Q: What does DFT-HSE06 give for monoclinic ZnInGaP4H4 (No. 7)?
A: The magnetic moment per atom is 0.0 μ_B/atom.